First-principles data

Compound	Space group	Theory	Slope of ln(magnetic moment) vs. ln(volume)	Bulk modulus (K) [GPa]
tetragonal AlY5Si2	I4/mcm	DFT-r2SCAN	3.19	57.8
monoclinic IrBaO3	C2/m	DFT-r2SCAN	1.46	118
tetragonal Al4ZnCo3	P4/mmm	DFT-r2SCAN	1.93	147
GdCoB4	Pbam	DFT-r2SCAN	0.51	194